Formula & Space group & Theory & Result \\
\hline
Mg2Pd3CuBi3 & P3m1 & r2SCAN+rVV10 & volume 21.1 Å³/atom \\
Rb$_{3}$Cd$_{4}$In$_{6}$ & I4/mmm, #139 & r2SCAN+rVV10 & magnetic moment 0.00 μB/atom \\